DFT results

r2SCAN meta-GGA gives the Hf_Zr defect in γ-ZrH in P4_2/mmc, No. 131 (6.25% Hf substitution) an a of 3.243 Å, a cell length c of 4.964 Å, an average distance from the impurity site to the 4 nearest atoms of 2.016 Å and a relative change in volume per atom of -0.503 %.